Simulation summary

monoclinic HfO2 in P21/c, Nb on Hf's site next to a vacancy of O, on the O site with 3 Hf neighbours at a mean 2.08 Å, net spin 1 μB at charge +2 and 0 μB at charge +1 by r2SCAN meta-GGA (remark: this method missed its lab check) -> transition level above valence band (+2/+1) 2.78 eV, transition level below conduction band (+2/+1) 1.81 eV
Au/arsenene (adatom on a free-standing β-phase monolayer) by r2SCAN+rVV10 (remark: such values missed their lab check) -> transition level above valence band (+1/0) 0.44 eV, transition level below conduction band (+1/0) 1.48 eV, transition level relative to the vacuum level (+1/0) -5.23 eV, transition level above valence band (0/-1) 1.50 eV, transition level below conduction band (0/-1) 0.42 eV, transition level relative to the vacuum level (0/-1) -4.17 eV
interstitial O in amorphous In-Ga-Zn-O with an In:Ga:Zn atomic ratio of 5:1:6, at a site where it rests at charge 0 as a peroxide ion, with O bonded to In at 2.24 Å, In at 2.31 Å, Zn at 2.42 Å, and O bonded to In at 2.20 Å, In at 2.31 Å, In at 2.35 Å by r2SCAN meta-GGA (remark: a learned potential made the glass; not checked against measurements, and a related check on crystals missed; one site in one model) -> transition level above valence band (0/-2) 0.57 eV
zinc-blende GaP in F-43m, interstitial Ga, in its lowest form at each charge by HSE06 hybrid DFT (remark: not checked against measurements) -> transition level above valence band (+3/+2) 0.24 eV, pressure coefficient of the transition level's height above the valence band (+3/+2) -14 meV/GPa, pressure coefficient of the transition level's depth below the conduction band (+3/+2) -7 meV/GPa
corundum-type Ga₂O₃, As(Ga) by r2SCAN with HSE06 band edges (remark: the host's gap may be too narrow) -> transition level above valence band (+2/0) 3.44 eV, transition level below conduction band (+2/0) 1.20 eV
O interstitial defect in amorphous InGaZnO₄, cooling rate = 270 K/ps, at a site where it rests at charge 0 as a peroxide ion, with O bonded to Ga at 1.84 Å, Zn at 2.01 Å, and O bonded to In at 2.13 Å by HSE06 hybrid DFT (remark: a learned potential made the glass; not checked against measurements, and a related check on crystals missed; one site in one model) -> transition level above valence band (0/-2) 1.33 eV
an adatom of O on free-standing monolayer MoS2 (2H) under 2% biaxial compression by r2SCAN+rVV10 (remark: such values missed their lab check) -> transition level above valence band (0/-1) 2.28 eV, transition level below conduction band (0/-1) -0.25 eV, transition level relative to the vacuum level (0/-1) -3.82 eV
wurtzite GaN in P6₃mc, hexagonal, Sb(Ga), spin state with total moment 0 μB for defect charge +2 and 1 μB for defect charge +1 by r2SCAN meta-GGA (remark: this method missed its lab check) -> transition level above valence band (+2/+1) 1.93 eV, transition level below conduction band (+2/+1) 0.43 eV
ZrO₂ in P4₂/nmc, tetragonal, As(O) by r2SCAN with HSE06 band edges (remark: an unsure finite-size correction; the host's gap may be too narrow; this method missed its lab check) -> transition level above valence band (+7/+5) 3.08 eV, transition level below conduction band (+7/+5) 2.63 eV, transition level above valence band (+5/+1) 3.29 eV, transition level below conduction band (+5/+1) 2.42 eV
rock-salt MgO, Os(Mg), most stable configuration of each charge state by r2SCAN meta-GGA (remark: not checked against measurements) -> transition level above valence band (+1/0) 2.82 eV, pressure coefficient of the transition level's height above the valence band (+1/0) -3 meV/GPa, pressure coefficient of the transition level's depth below the conduction band (+1/0) 65 meV/GPa
cubic Y₂O₃, Ti(Y), substitutional site 8a, coordination number 6 with O ligands, mean bond length at the site 2.28 Å by r2SCAN with HSE06 band edges (remark: less sure for a partly filled d or f shell; the carriers may be the host's own; a charge may not be stable; the host's gap may be too narrow; this method missed its lab check) -> transition level above valence band (0/-1) 5.26 eV, transition level below conduction band (0/-1) 0.39 eV
c-Si, nearest-neighbor Vac(Si)–Sn(Si) pair, spin state with total moment 1 μB for defect charge -1 and 0 μB for defect charge -2 by r2SCAN meta-GGA (remark: it has rearranged away from the named sites; one charge would lose its carrier to a band; this method missed its lab check) -> transition level above valence band (-1/-2) 0.77 eV, transition level below conduction band (-1/-2) 0.00 eV
alpha-Ge, nearest-neighbor Si(Ge)–N(Ge) pair, spin state with total moment 0 μB for defect charge +1 and 1 μB for defect charge 0 by r2SCAN meta-GGA (remark: one charge would lose its carrier to a band; this method missed its lab check) -> transition level above valence band (+1/0) -0.09 eV, transition level below conduction band (+1/0) 0.54 eV
cubic CaF₂, B(Ca) by HSE06 hybrid DFT (remark: the host's gap may be too narrow; this method missed its lab check) -> transition level above valence band (+1/-1) 7.37 eV, transition level below conduction band (+1/-1) 2.07 eV, transition level above valence band (-1/-2) 8.40 eV, transition level below conduction band (-1/-2) 1.04 eV
hexagonal CdS, Sn(Cd) by r2SCAN+rVV10 with HSE06 band edges (remark: a charge may not be stable) -> transition level above valence band (+2/+1) 1.33 eV, transition level below conduction band (+2/+1) 0.90 eV, transition level above valence band (+1/0) 1.52 eV, transition level below conduction band (+1/0) 0.71 eV
rutile MgF₂, Bᵢ by DD-RSH-CAM (remark: a lower state may be missing; the host's gap may be too wide; this method missed its lab check) -> transition level above valence band (+3/+1) 9.13 eV, transition level below conduction band (+3/+1) 5.08 eV, transition level above valence band (+1/0) 11.05 eV, transition level below conduction band (+1/0) 3.15 eV, transition level above valence band (0/-1) 11.32 eV, transition level below conduction band (0/-1) 2.89 eV
Se-substitutional C in freestanding ML InSe by HSE06 hybrid DFT (remark: such values missed their lab check) -> transition level above valence band (+1/0) 0.16 eV, transition level below conduction band (+1/0) 2.11 eV, transition level relative to the vacuum level (+1/0) -6.27 eV, transition level above valence band (0/-1) 1.58 eV, transition level below conduction band (0/-1) 0.69 eV, transition level relative to the vacuum level (0/-1) -4.85 eV
sinoite (Si₂ON₂), S(N) by r2SCAN with HSE06 band edges (remark: an unsure finite-size correction; a charge may not be stable; the host's gap may be too narrow; the carriers probably lie mostly on the host's atoms; this method missed its lab check) -> transition level above valence band (-2/-3) 5.72 eV, transition level below conduction band (-2/-3) 0.89 eV
extra copper atom in CH₂-bridged organosilicate glass (SiCOH) with a CH₂ bridge fraction of 0.25, averaged over the lowest-energy site in each cell by r2SCAN+rVV10 on r2SCAN geometries (remark: not checked against measurements; the glass is a bond-switching model; an electronic state is unsure; inside a band) -> transition level above valence band (+2/+1) -0.70 eV
β-Si3N4 in P63/m, vanadium (V, which isn't a vacancy) on Si's site, net spin 0 μB at charge +1 and 1 μB at charge 0 by r2SCAN meta-GGA (remark: this method missed its lab check) -> transition level above valence band (+1/0) 0.94 eV, transition level below conduction band (+1/0) 4.05 eV
zinc-blende GaAs, nearest-neighbor Hᵢ–O(As) pair, most stable configuration of each charge state by r2SCAN meta-GGA -> transition level above valence band (+2/0) 0.09 eV, pressure coefficient of the transition level's height above the valence band (+2/0) -70 meV/GPa, pressure coefficient of the transition level's depth below the conduction band (+2/0) 181 meV/GPa
an extra Mo atom in amorphous TiO2, mean over cells' lowest sites by r2SCAN+rVV10 on r2SCAN geometries (remark: not checked against measurements; a learned potential made the glass; charge or spin leaves the guest in some cells) -> transition level above valence band (+5/+4) 2.21 eV, transition level above valence band (+4/+3) 2.42 eV
S on Zr's site in free-standing monolayer 1T-ZrS2 by rev-vdW-DF2 (remark: one charge is never the lowest in HSE06 (negative U); such values missed their lab check) -> transition level above valence band (0/-1) 1.35 eV, transition level below conduction band (0/-1) -0.21 eV, transition level relative to the vacuum level (0/-1) -5.24 eV, transition level above valence band (-1/-2) 1.21 eV, transition level below conduction band (-1/-2) -0.07 eV, transition level relative to the vacuum level (-1/-2) -5.39 eV
4H-SiC, nearest-neighbor Vac(C)–P(Si) pair, most stable configuration of each charge state by HSE06 hybrid DFT (remark: its two charges lie on unlike sites or axes; not checked against measurements) -> transition level above valence band (0/-1) 2.49 eV, pressure coefficient of the transition level's height above the valence band (0/-1) 0 meV/GPa, pressure coefficient of the transition level's depth below the conduction band (0/-1) 2 meV/GPa
ordered Hf₀.₅Zr₀.₅O₂ in P1̄, triclinic, Au(Hf), ordered phase of the alloy by HSE06 hybrid DFT (remark: spin-orbit coupling matters here, and is left out; less sure for a partly filled d or f shell; the host's gap may be too narrow) -> transition level above valence band (+1/-1) 1.37 eV, transition level below conduction band (+1/-1) 4.08 eV
excess Cu atom in non-crystalline SrTiO₃, averaged over the lowest-energy site in each cell by r2SCAN+rVV10 on r2SCAN geometries (remark: not checked against measurements; a learned potential made the glass) -> transition level above valence band (+2/+1) 1.46 eV
extra tin atom in CH₂-bridged organosilicate glass (SiCOH) with a CH₂ bridge fraction of 0.25, averaged over the lowest-energy site in each cell by PBEsol on r2SCAN geometries (remark: not checked against measurements; the glass is a bond-switching model) -> transition level above valence band (+2/+1) 1.41 eV, transition level above valence band (+1/0) 1.84 eV
normal spinel MgAl₂O₄, B(O) by r2SCAN with HSE06 band edges (remark: a charge may not be stable; an unsure finite-size correction; the host's gap may be too narrow) -> transition level above valence band (-2/-3) 7.05 eV, transition level below conduction band (-2/-3) 0.13 eV
α-quartz SiO₂, Al(Si), spin state with total moment 1 μB for defect charge 0 and 0 μB for defect charge -1 by r2SCAN meta-GGA (remark: this method missed its lab check) -> transition level above valence band (0/-1) 0.85 eV, transition level below conduction band (0/-1) 5.75 eV
w-AlN, nearest-neighbor Vac(Al)–Be(Al) pair, net magnetization 1 μB (q = +1), 0 μB (q = 0), metastable geometry for q = 0 by HSE06 hybrid DFT (remark: the same atoms are lower as another defect) -> transition level above valence band (+1/0) 1.55 eV, transition level below conduction band (+1/0) 4.05 eV
bixbyite In₂O₃, S(O), spin state with total moment 1 μB for defect charge +1 and 0 μB for defect charge 0 by HISS (remark: one charge is never the lowest (negative U); this method missed its lab check) -> transition level above valence band (+1/0) 1.36 eV, transition level below conduction band (+1/0) 2.19 eV
S-substitutional N in freestanding ML 1T-HfS₂ by r2SCAN+rVV10 (remark: a shallow level, mostly set by the cell's size; depends on the cell's size; such values missed their lab check) -> transition level above valence band (0/-1) 0.20 eV, transition level below conduction band (0/-1) 1.42 eV, transition level relative to the vacuum level (0/-1) -6.50 eV